CuS2Sc (P3m1) was studied in HSE06, where its E_f equals -1.49 eV/atom.